First-principles data

Crystal	Space group	Method	Result
BeFeF5	Cmc21	r2SCAN+U	maximum local moment m_max 4.10 μ_B; magnetization 0.00 T; E(lowest non-FM order) − E(FM) -57 meV per magnetic atom
I1 Te1 V1	F-43m, No. 216	r²SCAN	maximum local moment m_max 2.13 μ_B; magnetization 0.26 T; E(lowest non-FM order) − E(FM) 81 meV per magnetic atom
Co3 W4	P6/mmm, No. 191	r²SCAN	maximum local moment m_max 1.08 μ_B; magnetization 0.00 T; spin polarization ratio at the Fermi energy (absolute value) 0.0 %; E(lowest non-FM order) − E(FM) -11 meV per magnetic atom
Fe1 Mn1 O8 W2	P2/c, No. 13	r2SCAN+U	maximum local moment m_max 4.19 μ_B; magnetization 0.08 T; E(lowest non-FM order) − E(FM) -6 meV per magnetic atom